First-principles data

With PET-OMat-S (machine-learned potential), we obtain for a substitutional molybdenum impurity at the manganese site (Mo(Mn)) in full-Heusler MnCo2Al (1/8 substitution) a substitutional energy of 0.1 eV.

With r²SCAN, we obtain for a substitutional osmium impurity at the iron site (Os(Fe)) (site 3 of 6) in Fe15GaAl4 (P4/mmm, #123) (6.67% Os doping) a density of states N(E) averaged over approximately EF ± 0.4 eV of 0.473 states/eV per atom, a spin polarisation near the Fermi level of -34.03 %, a total spin moment ms of the cell of 35.37 Bohr magnetons and a maximum spin magnetic moment on a single atom of 2.765 Bohr magnetons.

With MACE-MPA-0 (machine-learned potential), we obtain for a substitutional arsenic impurity at the sulfur site (As(S)) (site 5 of 5) in Mg2Cd2ZnS5 (Imm2, #44) (1/15 substitution) a substitutional energy of 2.1 eV.

With r²SCAN, we obtain for Sc2Pd2Pt2Zn3 (Cm, #8) a volume of 16 A^3/atom.

With LDA, we obtain for a neutral F interstitial in CsHgAlF6 (P312) (27-atom cell) a calculated maximum gap around the Fermi energy of 3.538 eV and a calculated energy of the lowest unoccupied state relative to the highest occupied state of 0.000 eV.

With rev-vdW-DF2, we obtain for a neutral palladium monovacancy (V(Pd)) in NbPd4 (I4/m, #87) (40-site supercell) a density of states N(E) averaged over approximately EF ± 0.4 eV of 0.780 states/eV per atom.

With r2SCAN+SOC, we obtain for the (100) face of Ta4Rh5 (I4/mmm, #139) (d_slab = 4.2 Å) a calculated electronic band gap of 0.0 eV.

With HISS, we obtain for a sheet of In7GaSe5S3 (Pm) (2 layers) a calculated minimum direct band gap of 2.327 eV and a directionally averaged hole effective mass (harmonic mean) of 4.086 m₀.

With MACE-MPA-0+D3(BJ) (machine-learned potential), we obtain for Ag4CdHgSi2Se2Te6 (Cm) an incompressibility of 44 GPa.

With r2SCAN+rVV10, we obtain for a substitutional nickel impurity at the gallium site (Ni(Ga)) in Ga2Al5P7 (Imm2, #44) (1/4 substitution) (remark: doubtful: the moment doesn't fit the electron count, so bands are partly filled on this k-mesh) a total spin moment ms of the cell of 1.667 Bohr magnetons and a maximum spin magnetic moment on a single atom of 0.920 Bohr magnetons.

With PBEsol+DMFT, we obtain for Fe2Ir (C2/m) a largest paramagnetic-state d-shell local moment at long times of 2.276 Bohr magnetons and a largest instantaneous d-electron local moment of 2.617 Bohr magnetons.

With r²SCAN, we obtain for a neutral O vacancy (site 3 of 3) in SrPdPO5 (C2/c) (32-atom cell, from the pure elements) a formation enthalpy of 3.7 eV.

Calculations on Li6Ta6O17N (P1, #1) with HSE06 yield a calculated maximum gap around the Fermi energy of 2.841 eV, a calculated energy of the lowest unoccupied state relative to the highest occupied state of 2.414 eV and a maximum spin magnetic moment on a single atom of 0.667 Bohr magnetons.

Calculations on MgPdAu6 (I4/mmm, #139) with BEEF-vdW yield a density of states N(E) averaged over approximately EF ± 0.2 eV of 0.301 states/eV per atom.

With PET-OMat-S (machine-learned potential), we obtain for Co2PtPdSi2 (P4mm, #99) a Voigt–Reuss–Hill shear modulus of 64.43 GPa, an E_Hill of 173.9 GPa, a C11 of 258.5 GPa, a C12 of 130.5 GPa, a C13 of 163.7 GPa and a C33 of 322.2 GPa.

Calculations on the (11-20) face of HfTiN2 (P63/mmc, #194) (d_slab = 7.7 Å) with r²SCAN yield a vacuum work function of 3.5 eV.